Simulation summary

Formula & Space group & Case & Theory & Remark & Formation energy [eV per atom] \\
\hline
Ga4AsP2Bi & P-42m & - & PBEsol & - & -0.18 \\
Co4CuGa5 & P4/mmm & - & HSE06 & doubtful: it includes the strain energy of another functional's geometry & -0.14 \\
Zr4Mg5 & I4/mmm & - & r2SCAN & - & 0.01 \\
Ag3Co5 & Imm2 & - & PBEsol & - & 0.41 \\
La6InGe2 & P-62m & - & vdW-DF-C09 & doubtful: it includes the strain energy of another functional's geometry & -0.53 \\
FePd6Zn5 & C2/m & - & HSE06 & doubtful: it includes the strain energy of another functional's geometry & -0.67 \\
Al2Au2Sr & P4/nmm & - & PBEsol & - & -0.66 \\
InCuSrS3 & Cmcm & - & PET-OMat-S (machine-learned potential) & - & -0.96 \\
TlYMg & P-62m & - & r2SCAN & - & -0.47 \\
AlTlAgCuS4 & I-4 & - & HSE06 & - & -0.58 \\
Co6MnP4 & P-6m2 & - & MACE-MPA-0 (machine-learned potential) & - & -0.60 \\
Cu2CeMg & P63/mmc & - & N12 & doubtful: it includes the strain energy of another functional's geometry & -0.06 \\
Ca4Se3 & R-3m & - & r2SCAN & - & -1.94 \\
Au5Y3 & P-62m & - & N12 & doubtful: it includes the strain energy of another functional's geometry & -0.69 \\
IrZrAs & P-62m & - & SCAN+rVV10 & doubtful: it includes the strain energy of another functional's geometry & -0.99 \\
Ni5Pt3Mn2 & P4/mmm & - & LDA & doubtful: it includes the strain energy of another functional's geometry & 0.05 \\
V3Ir5 & Amm2 & - & PBEsol & - & -0.50 \\
Mn3RhTe8 & R-3m & - & rVV10 & - & -0.20 \\
InAlGe2O7 & Imma & - & LDA & doubtful: it includes the strain energy of another functional's geometry & -2.24 \\
ReMo2SSe5 & Cm & sheet, 1-layer & optB88-vdW & doubtful: it includes the strain energy of another functional's geometry & -0.42 \\
InAg2Au & I-4m2 & - & HSE06 & doubtful: it includes the strain energy of another functional's geometry & -0.13 \\
NiFe4Mn2 & R-3m & - & PBEsol & - & 0.03 \\
Ru2Ta & I41/amd & - & r2SCAN & - & -0.26 \\
Pt2CoO6 & P-31m & - & r2SCAN & - & -0.66 \\
PtSn2Se5S & Cm & - & r2SCAN+D3(BJ) & - & -0.46 \\
ordered Mg2.5Cd0.5Y4Ag & I4/mmm & - & PBEsol & - & -0.19 \\
InY5Se4 & I4/m & - & MS-B86bl & doubtful: it includes the strain energy of another functional's geometry & -1.55 \\
CuCo3Nb2 & Ama2 & - & r2SCAN & - & -0.05 \\
Ag2Cu2Ac4O4SeS3 & Fmm2 & - & MACE-MPA-0 (machine-learned potential) & - & -2.05 \\
K2AuIBr4 & C2/m & - & PBEsol & - & -1.07 \\
Zn2CdSTe2 & Imm2 & - & PET-OMAD-S (machine-learned potential) & - & -0.47 \\
Be2SeTe & I-42d & - & HSE06 & - & -0.69 \\